Calculated properties

HSE06 run on an O vacancy with added N near the interface of amorphous Al2O3 on ZnO(11-20), 0.5 Å into the ZnO from interface 1 (remark: one site in one model; a metastable level; includes a wider rearrangement of the stack; this method missed its lab check) finished: transition level above valence band of ZnO (+3/+2) = 2.02 eV